DFT results

rev-vdW-DF2 on r2SCAN+rVV10 geometries run on SiO2 with an amorphous structure, one Cl2 molecule, at one cell's limiting aperture, a ring window of 7 Si and 7 O atoms, centered 2.2 Å from the closest atom of the undeformed glass, nearest contact Cl–O 2.79 Å (remark: not checked against measurements; a learned potential made the glass) finished: barrier to permeation (highest point of the easiest path through the glass, relative to the free gas) = 1.61 eV, barrier to diffusion (highest point of the easiest path through the glass, relative to the lowest site) = 1.85 eV
r2SCAN on r2SCAN+rVV10 geometries run on Si28B6P4O75 model of BPSG with three B and two P for every 14 Si, one NO molecule, at the diffusion bottleneck of one supercell, ring containing 5 Si, 1 B, 1 P and 7 O, centred 1.95 Å from the nearest atom of the undistorted network, closest approach N···O 2.36 Å (remark: not checked against measurements; the glass is a bond-switching model; the search can miss sites where the gas takes an electron or reacts) finished: barrier to permeation (highest point of the easiest path through the glass, relative to the free gas) = 0.74 eV, barrier to diffusion (highest point of the easiest path through the glass, relative to the lowest site) = 0.84 eV
PBE0-D3(BJ) on r2SCAN+rVV10 geometries run on amorphous sp²-bonded BN, one Ne atom (remark: not checked against measurements; the glass is a bond-switching model) finished: barrier to permeation (highest point of the easiest path through the glass, relative to the free gas, median over 5 cells) = 1.72 eV
PBE0-D3(BJ) on r2SCAN+rVV10 geometries run on amorphous SiO2 (OH/Si = 1/6, modeled as Si36O75H6), one N2 molecule, bottleneck geometry for a single cell: centre to nearest atom of the empty glass 0.96 Å, shortest guest–glass separation N···H 2.12 Å (remark: not checked against measurements; the glass is a bond-switching model; the barrier is only a lower bound for its path) finished: barrier to permeation (highest point of the easiest path through the glass, relative to the free gas) = 0.84 eV, barrier to diffusion (highest point of the easiest path through the glass, relative to the lowest site) = 1.07 eV
rev-vdW-DF2 on r2SCAN+rVV10 geometries run on OSG network (SiCOH) of composition Si27C18O45H54 with 1.5 silicon atoms per CH3 group, one CO molecule, bottleneck geometry for a single cell: centre to nearest atom of the empty glass 1.86 Å, shortest guest–glass separation O···H 2.24 Å (remark: not checked against measurements; the glass is a bond-switching model) finished: barrier to permeation (highest point of the easiest path through the glass, relative to the free gas) = 0.55 eV, barrier to diffusion (highest point of the easiest path through the glass, relative to the lowest site) = 0.71 eV
PBE0-D3(BJ) on r2SCAN+rVV10 geometries run on PSG with a 1:8 P:Si atomic ratio (modeled as Si32P4O74), one He atom, at one cell's limiting aperture, a ring window of 9 Si, 1 P and 10 O atoms, centered 2.14 Å from the closest atom of the undeformed glass, nearest contact He–O 2.33 Å (remark: not checked against measurements; the glass is a bond-switching model) finished: barrier to permeation (highest point of the easiest path through the glass, relative to the free gas) = 0.18 eV, barrier to diffusion (highest point of the easiest path through the glass, relative to the lowest site) = 0.23 eV
r2SCAN on r2SCAN+rVV10 geometries run on hydrogenated amorphous silicon carbide (SiC:H) with 42% H (modelled as Si40C44H60), one Ar atom, at one cell's bottleneck, centred 1.51 Å from the nearest atom of the undisturbed glass, closest contact Ar to H 2.16 Å (remark: not checked against measurements; the glass is a bond-switching model) finished: barrier to permeation (highest point of the easiest path through the glass, relative to the free gas) = 1.41 eV, barrier to diffusion (highest point of the easiest path through the glass, relative to the lowest site) = 1.32 eV
r2SCAN on r2SCAN+rVV10 geometries run on ZrSiO4 with an amorphous structure, one He atom, at one cell's limiting aperture, a ring window of 3 Zr, 4 Si and 7 O atoms, centered 1.59 Å from the closest atom of the undeformed glass, nearest contact He–O 2.08 Å (remark: the same calculation in r2SCAN+rVV10 missed its lab check on average over such films; a learned potential made the glass) finished: barrier to permeation (highest point of the easiest path through the glass, relative to the free gas) = 0.95 eV, barrier to diffusion (highest point of the easiest path through the glass, relative to the lowest site) = 0.94 eV
r2SCAN on r2SCAN+rVV10 geometries run on amorphous organosilicate dielectric (SiCOH) containing one -CH3 group per silicon atom (simulated as Si22C22O33H66), one He atom, bottleneck geometry for a single cell: centre to nearest atom of the empty glass 1.64 Å, shortest guest–glass separation He···H 2.29 Å (remark: not checked against measurements; the glass is a bond-switching model; the top is approximate, as no saddle converged) finished: barrier to permeation (highest point of the easiest path through the glass, relative to the free gas) = 0.13 eV, barrier to diffusion (highest point of the easiest path through the glass, relative to the lowest site) = 0.13 eV
r2SCAN on r2SCAN+rVV10 geometries run on amorphous carbon hydrogenated to 36 at.% H (model composition C96H54), one Ar atom (remark: not checked against measurements; the glass is a bond-switching model) finished: barrier to permeation (highest point of the easiest path through the glass, relative to the free gas, median over 5 cells) = 2.33 eV, barrier to diffusion (highest point of the easiest path through the glass, relative to the lowest site, median over 5 cells) = 2.06 eV
r2SCAN on r2SCAN+rVV10 geometries run on H-free amorphous silicon oxycarbide with 9 at.% C (Si42C10O64 model), one HCl molecule, at one cell's limiting aperture, a ring window of 8 Si, 2 C and 6 O atoms, centered 1.79 Å from the closest atom of the undeformed glass, nearest contact H–O 1.58 Å (remark: not checked against measurements; the glass is a bond-switching model; for the intact gas, which may also react with the glass) finished: barrier to permeation (highest point of the easiest path through the glass, relative to the free gas) = 4.40 eV, barrier to diffusion (highest point of the easiest path through the glass, relative to the lowest site) = 4.63 eV
PBE0-D3(BJ) on r2SCAN+rVV10 geometries run on amorphous SiO_x (x = 1.5) in a supercell of composition Si44O66, one H2O molecule, at one cell's limiting aperture, a ring window of 7 Si and 5 O atoms, centered 2.29 Å from the closest atom of the undeformed glass, nearest contact H–O 1.67 Å (remark: not checked against measurements; the glass is a bond-switching model) finished: barrier to permeation (highest point of the easiest path through the glass, relative to the free gas) = 0.32 eV, barrier to diffusion (highest point of the easiest path through the glass, relative to the lowest site) = 0.91 eV